DFT results

| compound | case | theory | remark | C_Q(⁶⁷Zn) [MHz] | asymmetry ηQ of the quadrupole coupling tensor |
|---|---|---|---|---|---|
| amorphous In-Ga-Zn oxide (In:Ga:Zn = 2:3:1) | Zn atom (bonded to 4 O at 1.89 to 2.14 Å), defect-free, quenched sample 4 | DFT-r2SCAN | such values missed their lab check; a learned potential made the glass | 35.5 | 0.06 |